Computed values

Formula; Method; Remark; Result
homogeneous gas reaction CoCl2 + H → CoCl + HCl (abstraction by H); PW6B95-D3(BJ)//ωB97X-D3(BJ); "the same calculation in ωB97M-V missed its lab check on activation energies; the saddle lies below the separated products"; activation enthalpy at 298 K (from separated reactants, triplet path) -105.8 kJ/mol
the gas-phase reaction Ti(OEt)4 + H2S → Ti(OEt)3(SH) + EtOH; ωB97M-V//PBE0-D3(BJ); "not checked against measurements; the saddle lies below the separated products; the barrier from the reactants' complex may be much higher"; "activation enthalpy at 298 K (one step, from separated reactants) 27.1 kJ/mol; Gibbs energy of activation at 298 K and 1 bar (one step, from separated reactants) 79 kJ/mol; Gibbs energy of activation at 500 K and 1 bar (one step, from separated reactants) 113 kJ/mol; Gibbs energy of activation at 700 K and 1 bar (one step, from separated reactants) 147 kJ/mol"